DFT results

formula & symmetry & method & remark & net magnetization [Bohr magnetons per atom] \\
\hline
GdThAs2 & R-3m & r²SCAN & the magnetic order is undecided & 0.0 \\
ZrMo2O8 & No. 31 & r²SCAN & - & 0.0 \\
weberite-type Ca2Sb2O7 & - & r²SCAN & - & 0.0 \\
ScNi2B2C & No. 139 & r²SCAN & - & 0.0 \\
La2PdGa3 & Fmmm & r²SCAN+rVV10 & - & 0.0 \\
Ti4Rh7Si6 & No. 229 & r²SCAN & - & 0.0 \\
Ru2GeP & No. 14 & r²SCAN & - & 0.0 \\
Th2Se5 & Pbcn & r²SCANh & - & 0.0 \\
rock-salt YTe & - & r²SCAN & - & 0.0 \\
Pb(HCO2)2 & No. 19 & r²SCAN+rVV10 & - & 0.0 \\
LiAl2NbO6 & R3 & r²SCAN & - & 0.0 \\
Cs2ZrCl4F2 & No. 12 & rev-vdW-DF2 & - & 0.0 \\
Sr3ZnAl4 & No. 59 & r²SCAN & - & 0.0 \\
LiGaGe & P63mc & r²SCAN & - & 0.0 \\
Zr3InN & No. 221 & PBEsol & - & 0.0 \\
HfGe & No. 63 & r²SCAN & - & 0.0 \\